First-principles data

formula  case  functional  remark  result
clean Ru(0001) surface  HfCl4 adsorbed on a full inhibitor layer of methanethiol (bound by MeSH → CH3S* + ½ H2; 6.3 per nm²), less one molecule per cell,, 1.57 nm² of surface per supercell  rev-vdW-DF2//r2SCAN+rVV10  not checked against measurements  molecular adsorption energy, E(surface + molecule) − E(surface) − E(molecule) -1.45 eV
amorphous SiOₓ with x = 1.75 (modelled as Si40O70)  reaction Si-O + H2O → Si-OH + H-O of one molecule with one Si-O bond, at one 1.64 Å bond picked for a low transition state and for a low product, with the attacked Si bonded to 3 O and 1 Si, and the leaving O to 2 Si at an angle of 139° to the bond  PBE0-D3(BJ) on r2SCAN+rVV10 geometries  the same calculation in r2SCAN+rVV10 missed its lab check on reaction energies; the glass is a bond-switching model  reaction energy relative to the gas-phase molecule and the pristine glass (negative = exothermic) -0.62 eV